Cr2Ga0.25Al0.75C (P6_3/mmc), substitutionally disordered alloy
functional: DFT-r2SCAN
mean first-shell distance R for Cr–Ga pairs: 2.66 angstrom
mean first-shell distance R for Cr–Al pairs: 2.67 angstrom
average NN distance d(Ga–Ga): 2.89 angstrom
mean first-shell distance R for Ga–Al pairs: 2.86 angstrom
average NN distance d(Al–Al): 2.86 angstrom

triclinic Nb2MoO8 (P1), Mo on the Nb site, 1a (0, 0, 0)
functional: r2SCAN with HSE06 band edges
remark: further charges may be stable; Its formation energy is below zero at every Fermi level, so either the crystal takes up this defect in bulk, or a competing phase that would limit it isn't listed
trap level Et − Ev (0/+1): 2.51 eV
trap depth Ec − Et (0/+1): 0.79 eV

monoclinic Au2(Se2O5)(SeO3)2 (C2/c), interstitial Cu atom
functional: r2SCAN with HSE06 band edges
trap level Et − Ev (+1/+2): 0.98 eV
trap depth Ec − Et (+1/+2): 2.00 eV
trap level Et − Ev (0/+1): 2.16 eV
trap depth Ec − Et (0/+1): 0.82 eV

pyrite-type RuO2, O_Ru–Ru_O double antisite, charge: 0
functional: DFT-r2SCAN
remark: ends as another defect, in which an exchanged atom lies far from the site that it was given
ΔE for site exchange of a nearby atom pair: 6.91 eV

Cu2CdSnTe2.5S1.5 (I-42m), substitutionally disordered alloy
functional: r2SCAN+rVV10
mean first-shell distance R for Cu–Te pairs: 2.58 angstrom
mean first-shell distance R for Cu–S pairs: 2.30 angstrom
mean first-shell distance R for Cd–Te pairs: 2.81 angstrom
mean first-shell distance R for Cd–S pairs: 2.58 angstrom
mean first-shell distance R for Sn–Te pairs: 2.77 angstrom
mean first-shell distance R for Sn–S pairs: 2.49 angstrom

TiBO3 (C2/c), (111) surface, ending in O over TiBO
functional: r2SCAN+U
out-of-plane displacement of outer oxygen atoms (positive away from the slab centre): -0.08 angstrom

hexagonal BaTe (P6_3/mmc)
functional: r2SCAN+rVV10 with HSE06 band edges
remark: only lower bounds
p-type pinning level above the valence band edge: -0.73 eV
n-type pinning energy below the conduction band minimum: -1.41 eV

monoclinic Ca3CuIrO6 (C2/c), (110) surface, top layer O, then Ca, from the bulk band edges
functional: DFT-HSE06
EA: 2.90 eV